First-principles data

Formula & Case & Functional & Remark & Thermochemical onset at 0 K [eV] \\
\hline
e + AsHF → H + AsF+ + 2e (dissociative ionization, gas phase) & - & r²SCAN-D4//ωB97X-D3(BJ) & not checked against measurements & 12.25 \\
gas-phase dissociative electron attachment e⁻ + tBuNH2 → (CH3)2CNH2⁻ + CH3 & parent molecule: tert-butylamine & ωB97M-V//ωB97X-D3(BJ) & not checked against measurements & 3.76 \\
GaCl$_{2}$⁺ + AsH$_{3}$ + 2e⁻ channel in electron ionization of gas-phase GaCl$_{2}$(AsH$_{3}$) & - & PBE0-D3(BJ)//ωB97X-D3(BJ) & not checked against measurements & 8.58 \\
gas-phase dissociative electron attachment e⁻ + HfMeCl2 → HfCl2⁻ + CH3 & - & ωB97M-V//ωB97X-D3(BJ) & not checked against measurements & 1.78 \\
the gas-phase ion-pair formation e⁻ + AlH(tBu) → Al(tBu)⁺ + H⁻ + e⁻ & - & B2GP-PLYP-D3(BJ)//ωB97X-D3(BJ) & not checked against measurements & 8.37 \\
gas-phase ion-pair formation e⁻ + ZnCl2(NMe3) → ZnCl(NMe3)⁺ + Cl⁻ + e⁻ & - & B2GP-PLYP-D3(BJ)//ωB97X-D3(BJ) & not checked against measurements & 6.83 \\
dissociative electron capture by gaseous Bi(NH$_{2}$)$_{2}$ to form the Bi(NH$_{2}$)⁻ anion and neutral NH$_{2}$ & - & CCSD(T)//ωB97X-D3(BJ) & not checked against measurements & 0.95 \\
the gas-phase dissociative ionization e⁻ + AlCl(OH)2 → AlCl(OH) + OH⁺ + 2 e⁻ & - & ωB97M-V//ωB97X-D3(BJ) & not checked against measurements & 18.48 \\
the gas-phase dissociative ionization e⁻ + PdI2 → PdI⁺ + I + 2 e⁻ & - & B2GP-PLYP-D3(BJ)//ωB97X-D3(BJ) & not checked against measurements; includes a large, rough spin-orbit shift; a ground state's spin is unsure & 10.57 \\
Se⁺ + Cl + 2e⁻ channel of gas-phase SeCl electron ionization & - & r²SCAN-D4//ωB97X-D3(BJ) & not checked against measurements & 12.63 \\
the gas-phase dissociative electron attachment e⁻ + Se(iPr)Cl → Se(iPr)⁻ + Cl & - & B2GP-PLYP-D3(BJ)//ωB97X-D3(BJ) & not checked against measurements & 0.83 \\
gas-phase dissociative ionization e⁻ + AcOMe → OAc + CH3⁺ + 2 e⁻ & parent molecule: methyl acetate & r²SCAN-D4//ωB97X-D3(BJ) & - & 13.34 \\